orthorhombic Fe3Zn in Cmmm, #65 / r2SCAN / Bader volume averaged over Fe sites: 12.0 Å³ / Bader volume averaged over Zn sites: 12.7 Å³
tetragonal V3As2O9 in P4bm, #100 / r²SCAN+U+rVV10 / Bader volume averaged over V sites: 7.5 Å³ / Bader volume averaged over As sites: 15.0 Å³ / Bader volume averaged over O sites: 13.2 Å³